Simulation summary

Q: What does rev-vdW-DF2//r2SCAN+rVV10 give for the reaction MoCp2H2 → MoH(C5H5)2* + H* (MoCp2H2 = bis(cyclopentadienyl)dihydridomolybdenum) at a full inhibitor layer of aniline (bound by aniline → C6H6N* + ½ H2; 2.0 per nm²) on bare W(110) (1.48 nm² cell) (remark: not checked against measurements; a spectator ligand has slipped on or left its metal)?
A: The E(adsorbed products) − E(separated reactants) is -1.25 eV.

Q: What does RPBE//rev-vdW-DF2 give for Ir(CH₃NC(CH₃)NCH₂)(CO)₂(ad) → Ir(CO)₂(ad) + CH₃NC(CH₃)NCH₂(ad) on IrAl(110) (Al/Ir termination) (remark: this method puts whole depositions too far uphill)?
A: The reaction energy with each species adsorbed separately is -0.76 eV.

Task: estimate the HSE06-D3(BJ)//r2SCAN+rVV10 with a ωB97M-V cluster correction result for the reaction CH3* + H* → CH4(g) (recombinative desorption) at the two atoms of one dimer (Ge-CH3 and Ge-H) on otherwise H-saturated Ge(001)(2×1) (surface supercell of 2.56 nm²) (remark: not checked against measurements).
Answer: reaction energy ΔEr to the isolated products 1.15 eV, surface reaction energy excluding product desorption 0.95 eV and desorption energy of the gaseous product 0.21 eV

Q: What does optB88-vdW//rev-vdW-DF2 give for cyclo[C(CH₂CH₃)(SiI₃)CHCHCHCH]* → EtCp* + SiI₃* on Si-terminated NiSi₂(111) (remark: not checked against measurements)?
A: The reaction energy with each species adsorbed separately is -1.19 eV.